DFT results

| compound | symmetry | functional | largest spin moment on one atom [μB] |
|---|---|---|---|
| Co11ZnO16 | P-4m2, #115 | PBE+U | 2.650 |
| Cd3CoMn8O16 | C222, #21 | PBE+U | 3.880 |
| Tl6VO5 | I4mm | DFT (r2SCAN) | 0.840 |
| NaTiNi2F10 | Fdd2, #43 | PBE+U | 1.630 |